[optB88-vdW] TiSnS₂Se₂ (space group Pm) (remark: doubtful: it includes the strain energy of another functional's geometry): formation energy = -0.83 eV/atom
[vdW-DF-C09] MnReS₄ (space group P1̄), isolated sheet, 1 layer thick (remark: doubtful: it includes the strain energy of another functional's geometry): formation energy = -0.69 eV/atom
[PBE+D3(BJ)] Cu₂WP₂Cl₂ (space group Fmm2): formation energy = -0.05 eV/atom
[DFT (PBE)] YZrB₄ (space group Immm): formation energy = -0.78 eV/atom
[DFT (PBE)] Ga₂Al₂SnO₈ (space group C2/m): formation energy = -2.24 eV/atom
[PET-OMat-S (machine-learned potential)] PdAs₂ (space group I4/mmm) (remark: doubtful: it includes the strain energy of another functional's geometry): formation energy = -0.03 eV/atom
[DFT (PBE)] CoPtGeSi (space group P2₁): formation energy = -0.24 eV/atom
[DFT-LDA] HfSnTeSSe₂, isolated sheet (remark: doubtful: it includes the strain energy of another functional's geometry): formation energy = -0.68 eV/atom